NaVCl2F4 in C2/m, No. 12 was studied in r²SCAN, where its mean Bader charge (Na) equals 0.92 e, its mean Bader charge (V) equals 2.44 e, its mean Bader charge (Cl) equals -0.45 e and its mean Bader charge (F) equals -0.62 e.